First-principles data

## SiH2Cl2* → SiHCl2* + H* on Si-terminated PtSi(011) (b < a < c) with 5.1 F nm⁻² preadsorbed, 1.58 nm² cell
optB88-vdW//rev-vdW-DF2 results
remark: the same calculation in rev-vdW-DF2 missed its lab check on clean surfaces' barriers; any barrier to entering the layer is left out
energy of the transition state relative to the gas-phase reactant: 0.11 eV

## amorphous In-Ga-Zn-O (In:Ga:Zn = 3:2:1), O atom (bonded to 2 In and 1 Ga at 1.82 to 2.18 Å), defect-free, quenched sample 8
LAK on r²SCAN geometries results
remark: such values missed their lab check; a learned potential made the glass
quadrupole coupling C_Q of ¹⁷O: 4.84 MHz

## amorphous In-Ga oxide (In:Ga = 1:5), O atom (neighbours Ga at 1.86 Å (which has 4 O), Ga at 1.88 Å (5 O), Ga at 2.20 Å (5 O)), defect-free, quenched sample 8, 1 eV broadening, energy scale calibrated to ZnO's measured peak
r²SCAN with a full core hole results
remark: such values missed their lab check; a learned potential made the glass
onset of the O K-edge absorption (where the cross-section reaches 0.25 Mb): 532.64 eV
centroid of the O K-edge absorption (over 528 to 548 eV): 538.65 eV
peak energy of the O K-edge absorption (1st of 3 peaks): 534.5 eV
peak energy of the O K-edge absorption (2nd of 3 peaks): 539.3 eV
peak energy of the O K-edge absorption (3rd of 3 peaks): 544.8 eV

## CuCl surface with (110) orientation, reaction Cu* + NH3(g) → Cu(NH3)* at a top Cu atom (originally bonded to 3 Cl), 1.60 nm² cell
ωB97M-V//r²SCAN+rVV10 results
remark: not checked against measurements; the whole slab distorted, so it may not be the real surface
reaction energy of the ligand's uptake: -0.84 eV

## the reaction Ru(dmbd)* → Ru(CH3C(CH)C(CH2)CH3)* + H* on Ru/Si-terminated CsCl-type RuSi(110) precovered with 14.4 Si per nm², 0.97 nm² cell, dmbd: 2,3-dimethylbutadiene
harmonic transition-state theory on optB88-vdW//rev-vdW-DF2 results
remark: the same calculation in rev-vdW-DF2 missed its lab check on clean surfaces' barriers; the barrier may be too high, as the path starts above the reactants' lowest state; the surface itself rearranges; the layer rearranges into a higher form than its reference, and a lower one may exist; the barrier may be too low, as DFT didn't follow the whole path
log10 of the forward rate constant in s⁻¹ (200 °C): -8.0
log10 of the forward rate constant in s⁻¹ (300 °C): -4.4
log10 of the forward rate constant in s⁻¹ (400 °C): -1.9

## bilayer of α-In2Se3-type Al2Se3 (fourfold side down) on α-In2Se3-type Al2Se3 (fourfold side up) with its upper layer shifted 1/6 of the cell's long diagonal from AcBbA AcCbA stacking, sites lettered from the bottom, anions in capitals, AcBbA BaAcB is at 1/3
r²SCAN+rVV10 results
remark: not checked against measurements
energy relative to AcBbA BaAcB stacking: 36.86 meV per unit cell
interlayer spacing between the facing atomic planes: 3.674 Å

## amorphous In-Ga-Zn-O (In:Ga:Zn = 10:1:1), O atom (bonded to 3 In and 1 Ga at 1.89 to 2.51 Å), defect-free, quenched sample 5
r²SCAN with semicore states results
remark: such values missed their lab check; a learned potential made the glass
quadrupole coupling C_Q of ¹⁷O: -1.39 MHz

## tetragonal (P42/nmc) Hf0.5Zr0.5O2 with Gd on 6.25% of the cation sites, Ti on 3.12% of the cation sites and compensating vacancies on 1.56% of the O sites, stress-free, one quasi-random Zr15Hf14Gd2TiO63 cell
PBEsol results
remark: the same calculation in r2SCAN+rVV10 missed its lab check
mean static permittivity (at fixed strain): 42.5
lowest principal static permittivity (at fixed strain): 23.2
middle principal static permittivity (at fixed strain): 49.5
highest principal static permittivity (at fixed strain): 54.7

## amorphous Hf2Si2O5N2, reaction Si-N + H2 → Si-H + H-N of one molecule with one Si-N bond, at one 1.71 Å bond picked for a low transition state, with the attacked Si bonded to 2 O and 2 N, and the leaving N to 1 Si and 3 Hf at angles of 84°, 123° and 134° to the bond
r²SCAN+rVV10 results
remark: this method missed its lab check on reaction energies; a learned potential made the glass; other bonds change too; the search is unsure in glasses with a metal; the attacked bond doesn't fully break
reaction energy (from the free gas and the empty glass, negative if favourable): 1.08 eV

## 2H-AlN, vacancy-silicon pair (VAl–SiAl), net spin 2 μB at charge +2 and 3 μB at charge +1, in a metastable form at charge +2
r²SCAN results
remark: may be a broken-symmetry spin state; the spin is unsure; the pair isn't bound at some charges; one charge would lose its carrier to a band; this method missed its lab check
transition level above valence band (+2/+1): -0.35 eV
transition level below conduction band (+2/+1): 5.25 eV

## ZB GaAs, nitrogen-gallium pair (NAs–GaAs), charge -1, spin 1/2, about C1 symmetry, nucleus: As with 4 Ga at 2.46 to 2.51 Å, 3.88 Å from the atom with the most spin
HSE06 results
quadrupole coupling eQVzz/h of ⁷⁵As: 27.6 MHz
field-gradient asymmetry η: 0.18
net spin on the atom (in its Voronoi cell): 0.060 electrons
net s spin on the atom (in its PAW sphere): 0.003 electrons
net p spin on the atom (in its PAW sphere): 0.030 electrons
net d spin on the atom (in its PAW sphere): 0.001 electrons

## rutile SnO2 (P4_2/mnm), indium-aluminum pair (InSn–AlSn), charge -1, spin 1/2, about Cs symmetry, nucleus: O with 1 Al at 1.95 Å and 2 Sn at 2.05 to 2.06 Å, 2.68 Å from the atom with the most spin, mean of 2 alike
DD-PBE0 on HSE06 geometries results
isotropic ¹⁷O hyperfine coupling a: -3.85 MHz
axial ¹⁷O hyperfine coupling b (A∥ = a + 2b): -5.07 MHz
quadrupole coupling eQVzz/h of ¹⁷O: 5.63 MHz
net spin on the atom (in its Voronoi cell): 0.026 electrons

## elementary step SiF4* → SiF3* + F* on the F-precovered (14.8 per nm²) Si-terminated Mo3Si(110) surface, 1.35 nm² cell
r²SCAN+rVV10//rev-vdW-DF2 results
remark: the same calculation in rev-vdW-DF2 missed its lab check on clean surfaces' barriers; the surface itself rearranges; the layer rearranges into a lower form than its reference; the layer has a lower arrangement that the search missed; the barrier may be too high, as the path starts above the reactants' lowest state; counts from the reactant's rearranged layer; the top may be too high, as its layer is in a higher form than the reactant's; may include a further rebuilding of the surface
activation barrier from the adsorbed reactant: 2.43 eV

## β-Ga2O3 (C2/m), oxygen-titanium pair (O_i–Ti_Ga), charge -1, on the Ga site with 6 O at 1.94 to 2.07 Å, atom: Ga with 5 O at 1.89 to 1.93 Å, 1.9 Å from the defect
r²SCAN ΔSCF results
remark: such values missed their lab check, which had only other elements
core-level Ga 2p binding-energy shift (relative to the same site in the perfect crystal): -0.87 eV
core-level Ga 2p binding-energy shift (relative to the mean over Ga's sites in the perfect crystal): -0.83 eV
initial-state part of the Ga 2p shift (relative to the same site in the perfect crystal): -0.85 eV
final-state (screening) part of the Ga 2p shift (relative to the same site in the perfect crystal): -0.02 eV

## the first transition state in the aqueous cleavage of the Si-N bond of Si(OH)3-N(CH3)SiH3 (a cluster model of SiCN) by HF, 3 further explicit waters, etchant at 1 mol/L, associative path; at this point: Si-F forms
ωB97M-V/SMD//B3LYP-D4 results
Si-N Wiberg bond order (bond to the leaving group): 0.50
intrinsic atomic orbital charge on the central Si: 1.87 e
intrinsic atomic orbital charge on the leaving N: -0.79 e
Si-F Wiberg bond order (forming bond): 0.16

## hydroxylated w-ZnO(0001) with a bridging OH coverage of 5.6 nm⁻², surface Zn atom (bonded to 3 O, and to Cl of the adsorbate; 1.3 Å below the adsorbate-free surface's top heavy atom) beside the adsorbed product of the step O-H* + GaCl3 → O-GaCl2* + HCl, coverage 0.92 per nm²
r²SCAN+rVV10 results
remark: the slab has an unscreened polarization field; the product may have lower forms
shortest bond length Zn-O: 1.94 Å
longest bond length Zn-O: 1.99 Å
bond length Zn-Cl (to the adsorbate): 2.47 Å

## amorphous In-Ga-Zn-O (In:Ga:Zn = 2:3:1), O atom (bonded to 1 In, 1 Ga and 1 Zn; 3.76 Å from the defect) at an O vacancy holding one H (charge +1; as H on metal; the missing O was bonded to 1 In, 2 Ga and 1 Zn; nearest metals Ga at 2.0 Å, Zn at 2.1 Å, In at 2.3 Å, Ga at 2.4 Å and Ga at 3.4 Å)
r²SCAN results
remark: such values missed their lab check; a learned potential made the glass; includes a lasting rearrangement of the glass
quadrupole coupling C_Q of ¹⁷O: 4.77 MHz
field-gradient asymmetry η: 0.21

## reactant-side complex (gas-phase ligand exchange, GaF3 + GeH4 → GaHF2 + GeH3F), singlet
ωB97M-V//ωB97X-D3(BJ) results
remark: not checked against measurements
enthalpy at 298 K relative to the separated reactants: -31.8 kJ/mol

## hexagonal La2O3, vacancy-strontium pair (VO–SrLa), charge 0, spin 1/2, on the O site with 6 La at a mean 2.73 Å, about Cs symmetry, nucleus: Sr with 6 O at 2.38 to 2.87 Å, part of the defect, 5.65 Å from the atom with the most spin
HSE06 results
quadrupole coupling eQVzz/h of ⁸⁷Sr: 52.2 MHz
field-gradient asymmetry η: 0.05
net spin on the atom (in its Voronoi cell): 0.109 electrons
net s spin on the atom (in its PAW sphere): 0.010 electrons
net p spin on the atom (in its PAW sphere): 0.005 electrons
net d spin on the atom (in its PAW sphere): 0.013 electrons

## the reaction CCCHO* → HCO* + C2* on Ir(100)
harmonic transition-state theory on r²SCAN+rVV10//rev-vdW-DF2 results
remark: the same calculation in rev-vdW-DF2 missed its lab check on barriers
log10 of the forward rate constant in s⁻¹ (200 °C): 3.4
log10 of the forward rate constant in s⁻¹ (300 °C): 5.1
log10 of the forward rate constant in s⁻¹ (400 °C): 6.4
log10 of the backward rate constant in s⁻¹ (300 °C, per site at unit coverages): 5.7

## V_Ga near the SiO2/(1-100)-oriented GaN interface, 1.5 Å into the GaN from interface 2, at a site bonded to 4 N, Fermi level at the VBM of GaN, against α-Ga
r²SCAN results
remark: one site in one model; the defect moves or rebonds away from this site; not checked against measurements
formation energy (charge +3): 6.89 eV
formation energy (charge +2): 7.08 eV
formation energy (charge +1): 7.15 eV

## reaction MoCp(CO)2(NO)* → MoCp(CO)2* + NO* on Mo(110) precovered with 4.6 NH per nm², 1.75 nm² cell
optB88-vdW//rev-vdW-DF2 results
remark: the same calculation in rev-vdW-DF2 missed its lab check on clean surfaces' barriers; an adsorbed state may be short-lived; the saddle has no imaginary mode on a rigid slab; a lower path, on which other bonds change too, may exist
activation barrier from the adsorbed reactant: 0.79 eV

## single rhodium adatom at an A-type step, with its square microfacet, on Re(0001)
RPBE results
energy at the step's foot relative to the terrace: -1.037 eV

## 6-coordinate surface site on α-AlF3(01-12), reaction Al(N2H4)* + N2H4(g) → Al(N2H4)2* at a top Al atom (originally bonded to 6 F), 1.92 nm² cell
RPBE//r²SCAN+rVV10 results
remark: not checked against measurements; a state may be metastable
reaction energy of the ligand's uptake: 0.30 eV

## β-Si3N4, magnesium-carbon pair (MgSi–CSi), charge -1, spin 1/2, about C1 symmetry, nucleus: C with 3 N at 1.31 to 1.42 Å, part of the defect, 2.65 Å from the atom with the most spin
DD-PBE0 on HSE06 geometries results
isotropic ¹³C hyperfine coupling a: 0.09 MHz
axial ¹³C hyperfine coupling b (A∥ = a + 2b): 0.65 MHz
net spin on the atom (in its Voronoi cell): -0.001 electrons

## MoS2 multilayer of 6 layers in the AbA BcB CaC BcB CaC BcB stacking order, sites lettered from the bottom, anions in capitals
optB86b-vdW results
remark: not checked against measurements; this method probably binds layers somewhat too strongly
interlayer binding energy (per interface): 25.23 meV/Å²

## the reaction ZrCpCl2* + Al(CH3)2Cl2* → Zr(CH3)CpCl2* + Al(CH3)Cl2* on Al-terminated D023-ZrAl3(110)
harmonic transition-state theory on r²SCAN+rVV10//rev-vdW-DF2 results
remark: the same calculation in rev-vdW-DF2 missed its lab check on barriers
log10 of the forward rate constant in s⁻¹ (200 °C, per site at unit coverages): -6.2
log10 of the forward rate constant in s⁻¹ (300 °C, per site at unit coverages): -3.0
log10 of the forward rate constant in s⁻¹ (400 °C, per site at unit coverages): -0.8
log10 of the backward rate constant in s⁻¹ (300 °C, per site at unit coverages): -1.9

## wurtzite GaN with Mg on 8.33% of the cation sites and Hf on 8.33% of the cation sites, (0001) film at 0% biaxial strain, one quasi-random Ga40Mg4Hf4N48 cell, uniform polarization reversal through the layered hexagonal structure
PBEsol results
remark: the same calculation in r2SCAN+rVV10 missed its lab check; real films switch at far lower fields
intrinsic coercive field from the path's steepest slope (forward): 33.6 MV/cm
intrinsic coercive field from the path's steepest slope (backward): 33.6 MV/cm

## α-cristobalite SiO2(101) with 4.9 single silanols per nm², reaction O-SiH2(SiH3)* + H2O → O-SiH2(OH)* + SiH4 (co-reactant's ligand exchange; following O-H* + Si3H8 → O-SiH2(SiH3)* + SiH4; the grafted Si is bonded to one O of the surface), 1.63 nm² cell
HSE06-D3(BJ)//r²SCAN+rVV10 results
lowest unoccupied level of the slab (after the step, with any gaseous product gone, relative to vacuum): -1.28 eV

## Re at the coincidence interface of Cu(111) with β-Si3N4(0001), one solute atom per 0.50 nm², matched at 9:1 surface cells, rotated by 0°, Si3N4 strained by -0.3% and -0.3%
RPBE results
remark: the same calculation in r2SCAN missed its lab check; an idealized interface, with no sites tried inside the Si3N4; the fracture surfaces are metastable; the conductor would break within itself first; holds only for this coverage, as the guest rebuilds the face; includes a transfer of charge that parted faces wouldn't have
Rice-Wang change in the work of separation per solute atom (negative if embrittling) (solute on the Si3N4 fracture surface): -0.05 eV

## anatase TiO2, substitutional bismuth impurity at the titanium site (BiTi), net spin 1 μB at charge 0 and 0 μB at charge -1
DD-r²SCAN results
remark: one charge is never the lowest (negative U); such barriers missed their lab check, and real ones can be far lower
classical capture barrier from the configuration-coordinate curves (electron capture at charge 0): 0.08 eV
Marcus capture barrier (electron capture at charge 0): 0.08 eV

## an O vacancy near the interface of Al2O3 on Al0.25Ga0.75N(0001), 1.1 Å into the amorphous Al2O3 from interface 1, the Ga face, (0001), of Al0.25Ga0.75N against Al2O3, total charge 0, reaction: the O vacancy + H2 → 2 H on its cations
RPBE results
remark: one path at one site in one model; the start was held apart, and is no minimum; not checked against measurements
reaction energy (final less initial state): -1.87 eV